- a-GaZnO (Ga:Zn = 1:5), O atom (bonded to 4 Zn at 1.96 to 2.03 Å) (the 3rd highest in coupling of 3 such), melt-quench model no. 7, without defects: HSE06 on r2SCAN geometries (remark: such values missed their lab check; a learned potential made the glass) ¹⁷O QCC (C_Q) -2.66 MHz